Calculated properties

The O_{i}–V_{Al} pair in Pt2Al3 [P-3m1] (Al(2d) vacancy) was studied in r²SCAN + defect scattering theory (remark: not checked against measurements; only metastable, as the same atoms are lower as a pair), where its residual resistivity in the dilute limit (averaged over directions) equals 31.5 μΩ cm per at.%, its residual resistivity in the dilute limit (along a) equals 22.5 μΩ cm per at.% and its residual resistivity in the dilute limit (along c) equals 49.4 μΩ cm per at.%.
Within RPBE + defect scattering theory, Ge on Si's site near Si on Ni's site in NiSi2 [Fm-3m] (remark: not checked against measurements; the real crystal may never be dilute in its defects) is found to have a residual resistivity in the dilute limit of 14.7 μΩ cm per at.%.
The rearranged defect that replaces one Al with Cl in AuAl [P21/m] (β = 92°) was studied in PBEsol + defect scattering theory (remark: not checked against measurements; less reliable, as a host atom has left its site), where its residual resistivity in the dilute limit (averaged over directions) equals 28.5 μΩ cm per at.%.
An added Y atom in Al2Y [Fd-3m] (having taken the site of one Al, which it pushed off) was studied in LAK + defect scattering theory (remark: not checked against measurements; less reliable, as a host atom has left its site), where its residual resistivity in the dilute limit equals 72.2 μΩ cm per at.%.
The C_{i}–V_{Ru} pair in RuAl [Pm-3m] was studied in r²SCAN + defect scattering theory (remark: not checked against measurements), where its residual resistivity in the dilute limit equals 9.58 μΩ cm per at.%.
Interstitial O next to a vacancy of Al in Al3Ta [I4/mmm] (vacancy on the 2b Al site, D022 structure) was studied in RPBE + defect scattering theory (remark: not checked against measurements; only the initial slope, as a whole at.% may add far less; spin-orbit coupling would change it; probably only metastable against splitting into two defects), where its residual resistivity in the dilute limit (averaged over directions) equals 173 μΩ cm per at.%.
Within PBEsol + defect scattering theory, off-center Cl on Al's site in Al6Re [Cmcm] (the 8g Al site) (remark: not checked against measurements; only the initial slope, as a whole at.% may add far less) is found to have a residual resistivity in the dilute limit (averaged over directions) of 98.0 μΩ cm per at.%.
Within PBEsol + defect scattering theory, the B_{i}–V_{Sc} pair in Al3Sc [Pm-3m] (remark: not checked against measurements) is found to have a residual resistivity in the dilute limit of 20.8 μΩ cm per at.%.
Within LAK + defect scattering theory, the C_{i}–V_{Ti} pair in Ti5Si3 [P63/mcm] (Ti(4d) vacancy) (remark: not checked against measurements; only the initial slope, as a whole at.% may add far less; only metastable, as the same atoms are lower as a pair) is found to have a residual resistivity in the dilute limit (averaged over directions) of 125 μΩ cm per at.%.
Within r²SCAN + defect scattering theory, the O_{i}–V_{Al} pair in Cu3Al [Pmmn] (with lattice parameters ordered a < b) (remark: not checked against measurements; only metastable, as the same atoms are lower as a pair) is found to have a residual resistivity in the dilute limit (averaged over directions) of 15.5 μΩ cm per at.%, a residual resistivity in the dilute limit (along a) of 12.2 μΩ cm per at.%, a residual resistivity in the dilute limit (along b) of 17.2 μΩ cm per at.% and a residual resistivity in the dilute limit (along c) of 17.2 μΩ cm per at.%.
Within r²SCAN + defect scattering theory, the C_Rh-derived rearranged defect in RhSi [Pnma] (remark: not checked against measurements; only the initial slope, as a whole at.% may add far less; a host atom left its site as it relaxed) is found to have a residual resistivity in the dilute limit (averaged over directions) of 279 μΩ cm per at.%, a residual resistivity in the dilute limit (along a) of 604 μΩ cm per at.%, a residual resistivity in the dilute limit (along b) of 62.6 μΩ cm per at.% and a residual resistivity in the dilute limit (along c) of 171 μΩ cm per at.%.
Within LAK + defect scattering theory, the C_{i}–V_{Al} pair in Al8Mo3 [C2/m] (Al vacancy on Wyckoff 4i, NN Al at 2.68 Å, β = 101°) (remark: not checked against measurements; only the initial slope, as a whole at.% may add far less; may not be converged with the cell's size) is found to have a residual resistivity in the dilute limit (averaged over directions) of 8460 μΩ cm per at.%.
The N_{i}–V_{Mo} pair in Al5Mo [R-3c] was studied in RPBE + defect scattering theory (remark: not checked against measurements; probably only metastable against splitting into two defects), where its residual resistivity in the dilute limit (averaged over directions) equals 85.4 μΩ cm per at.%.
The N_{i}–V_{Si} pair in ZrSi2 [Cmcm] (vacancy on the 4c Si site whose nearest neighbor is Si at 2.39 Å, in a hole beside the vacant site) was studied in LAK + defect scattering theory (remark: not checked against measurements), where its residual resistivity in the dilute limit (averaged over directions) equals 61.7 μΩ cm per at.%.
Within RPBE + defect scattering theory, Cl at a vacancy of Al near Al on Cu's site in CuAl2 [I4/mcm] (remark: not checked against measurements) is found to have a residual resistivity in the dilute limit (averaged over directions) of 13.2 μΩ cm per at.%.
Interstitial C next to a vacancy of Li in Al3Li [Pm-3m] was studied in LAK + defect scattering theory (remark: not checked against measurements; probably only metastable against splitting into two defects), where its residual resistivity in the dilute limit equals 11.3 μΩ cm per at.%.
Within RPBE + defect scattering theory, O at a vacancy of Ru near Ru on Al's site in Ru2Al3 [I4/mmm] (replacing one 2a Al atom) (remark: not checked against measurements) is found to have a residual resistivity in the dilute limit (averaged over directions) of 89.8 μΩ cm per at.%.
The O_{i}–V_{Ta} pair in Ta2Si [I4/mcm] was studied in r²SCAN + defect scattering theory (remark: not checked against measurements; spin-orbit coupling would change it), where its residual resistivity in the dilute limit (averaged over directions) equals 67.8 μΩ cm per at.%, its residual resistivity in the dilute limit (along a) equals 78.0 μΩ cm per at.% and its residual resistivity in the dilute limit (along c) equals 47.4 μΩ cm per at.%.
Within RPBE + defect scattering theory, Al on Si's site near Si on Co's site in CoSi2 [Fm-3m] (remark: not checked against measurements) is found to have a residual resistivity in the dilute limit of 7.25 μΩ cm per at.%.
Cl at a vacancy of Al near Al on Zr's site in ZrAl [Cmcm] was studied in RPBE + defect scattering theory (remark: not checked against measurements; may depend on the cell's size), where its residual resistivity in the dilute limit (averaged over directions) equals 57.5 μΩ cm per at.%.